We ran r²SCAN on an O atom (neighbours In at 2.07 Å (which has 5 O), Zn at 2.08 Å (4 O), In at 2.12 Å (5 O); 2.0 Å from the defect) at an O vacancy holding one H (charge -1; as H on metal; the missing O was bonded to 3 In and 1 Zn; nearest metals Zn at 1.5 Å, Zn at 1.7 Å, Zn at 1.8 Å, Zn at 2.4 Å and Zn at 3.2 Å) in amorphous InGaZnO4 (remark: not checked against measurements; a learned potential made the glass; metals trap two of the electrons, and in HSE06 such forms are almost never as stable as charge +1; includes a lasting rearrangement of the glass; without the cell's charged background, about 0.2 eV higher per unit of positive charge; with the core hole its sign may differ) and found that its initial-state ΔBE(O 1s) vs. the O mean in the defect-free film is -0.64 eV and its ΔE_B(O 1s, initial state) with respect to the same site in the defect-free cell is -0.48 eV.